First-principles data

crystal; symmetry; case; functional; remark; result
SrYCuSe3; Cmcm; Mn substituting for Cu, 1 in 6; DFT-r2SCAN; doubtful: the moment doesn't fit the electron count, so bands are partly filled on this k-mesh; "cell spin magnetic moment 4.222 μB; maximum local spin moment 3.954 μB"
RhAgCo₁₄; Cm, monoclinic; -; DFT-r2SCAN; -; computed energy band gap 0.0 eV
CaY2HfP4; P2/m; -; LAK; -; D(E) averaged from about 0.4 eV below to about 0.4 eV above EF 0.106 states/eV per atom
Cu₈YMg₃; Cm, monoclinic; Ag on the Cu site (site 1 of 4), 1 in every 24 substituted; DFT-r2SCAN; -; energy of substitution 0.2 eV